Ti2Nb3MoSi2 (C2) by PBEsol => calculated band gap 0.0 eV
Hf4IrAu (P4/mmm), (110) surface plane, 6.8 Å thin film by r2SCAN => work function 3.9 eV
CaCuAs (P-6m2), O_i× center, 24 atoms per supercell by HSEsol => density of states within about 0.4 eV of the Fermi level 0.182 states/eV per atom
Sc3Cu6Ga5 (C2/m), V_Sc× center (12-fold site), 28 atoms per supercell by PBEsol => density of states within about 0.4 eV of the Fermi level 0.484 states/eV per atom
BaPdO3 (C2/m), (110) surface plane, 9.7 Å thin film by PBEsol => electron affinity 2.5 eV
CuHfNS (R-3m) by PET-OMat-S (machine-learned potential) => bulk modulus 140 GPa
Mo2Cr3Fe (R-3m), Pb substituting for Mo, 1 in 8 by r2SCAN (remark: doubtful: the cells may be in different spin or electronic states, so their differences needn't come from the stated change) => density of states within about 0.4 eV of the Fermi level 0.935 states/eV per atom
Cs2SbOF5 (I4mm), (100) surface plane, 9.5 Å thin film by PBEsol+D3(BJ) => electron affinity 2.5 eV
RuFeIrSi (F-43m), Au substituting for Ru, 25% Au by HISS => density of states within about 0.4 eV of the Fermi level 0.264 states/eV per atom, spin polarisation near the Fermi level 24.07 %, net spin moment of the cell 19.01 μB, largest spin moment on one atom 3.587 μB
beta-Ti3Au (Pm-3n), Nb_Au center, substituted fraction x = 1/8 by r2SCAN => substitution energy 2.3 eV
Na4TlI5 (Immm) by r²SCAN+SOC => hole mass (harmonic mean over directions) 0.735 m_e
La2AsSe (P4/mmm), (110) surface plane, 12.1 Å thin film by HSE06 => calculated band gap 0.0 eV